Simulation summary

According to HSE06+D3, 1T-SnSe2 (space group P-3m1) has a lowest q = 0 optical phonon frequency ν_opt (minus sign if imaginary) of 117.9 cm-1.

At the B1WC level, GeN4Sc2Zn (space group I-4) shows a calculated bandgap of 3.90 eV.

According to DFT-PBEsol, Sr2RuInO6 (space group Fm-3m) (remark: not the ground state) has a Poisson's ratio (Voigt–Reuss–Hill average) of 0.308, a longitudinal wave velocity of the polycrystalline aggregate of 6.389 km/s, a S-wave velocity of the polycrystalline material of 3.366 km/s and a θD^el of 476.1 K.

At the rev-vdW-DF2 level, GaHfRhRu (space group F-43m) (+3% isotropic strain within the (001) plane) shows a cell volume per atom of 15.7 Å³/atom.